Calculations on BaGe7P12 (R-3) with PBEsol yield a bulk modulus B_0 of 46 GPa.
With HSE06+D3, we obtain for CBrN (R3m) (fixed CIN cell) a bulk modulus B_0 of 2 GPa.
With PBEsol, we obtain for MoO3 (P6_3) a bulk modulus B_0 of 79 GPa.
Calculations on MnFe2Ge3 (Cmmm) with PBEsol yield a bulk modulus B_0 of 164 GPa.
With PBEsol, we obtain for Ni2FeCo (I-4m2) a bulk modulus B_0 of 226 GPa.
Calculations on LiAg2SbSe4 (P-42m) with PBEsol yield a bulk modulus B_0 of 10 GPa.
Calculations on TaRu2Al5 (I4/mmm) with r²SCAN yield a bulk modulus B_0 of 155 GPa.
Calculations on AgSbTe2 (Amm2) with PBEsol yield a bulk modulus B_0 of 61 GPa. In experiments on AgSbTe2 (Fm-3m), the bulk modulus is 45 GPa.
With Stillinger-Weber (force field), we obtain for ordered Cd0.6Hg0.4S (Imm2) a bulk modulus B_0 of 64 GPa.
Calculations on VCo2 (Immm) with r²SCAN (remark: doubtful) yield a bulk modulus B_0 of 199 GPa.
With MACE-MPA-0 (machine-learned potential), we obtain for Cr2PtB2 (Immm) (remark: not the ground state; doubtful: the cell is unstable against strain in DFT) a bulk modulus B_0 of 239 GPa.
With r²SCAN, we obtain for EuAgAl3 (I4mm) a bulk modulus B_0 of 69 GPa.
With PET-MAD-S 1.6 (machine-learned potential), we obtain for K2ScAlF4Cl4 (I4/mmm) a bulk modulus B_0 of 51 GPa.
Calculations on ScPt3Ge (P4mm) with r²SCAN yield a bulk modulus B_0 of 138 GPa.
With SevenNet-0 (machine-learned potential), we obtain for ordered TaMo0.5W0.5Co4 (P-4m2) a bulk modulus B_0 of 229 GPa.
With PET-MAD-S 1.6 (machine-learned potential), we obtain for BaSCl (C2/m) a bulk modulus B_0 of 24 GPa.